Crystal & Case & Functional & Remark & min E$_{seg}$ vs. substitutional solute in bulk TiSi$_{2}$ (E$_{seg}$ < 0: segregation favored) [eV] \\
\hline
Ta-for-Si substitution at the (131) twin interface in TiSi$_{2}$ with the C54 structure & Γ = 1/0.73 atoms/nm², orthorhombic axes labelled so that a < b < c & r2SCAN meta-GGA & not checked against measurements & -1.05 \\
Ni substituting for Si at the coincidence interface of C54 TiSi2(001) with Si-terminated 3C-SiC(111) & one solute atom per 0.59 nm², matched at 3:7 surface cells, rotated by 10.7°, SiC strained by 1.6% and 1%, with a the shortest axis and c the longest & r2SCAN meta-GGA & not checked against measurements; an idealized interface, with no sites tried inside the SiC & -2.40 \\